Calculated properties

- Ca2Ru3CoB4 (calcium ruthenium cobalt boride) in P-4m2, tetragonal, Cu at the Ru position (Cu_Ru) (site 3 of 3), 1/12 substitution: DFT (PBEsol) density of states within about 0.4 eV of the Fermi level 0.462 states/eV per atom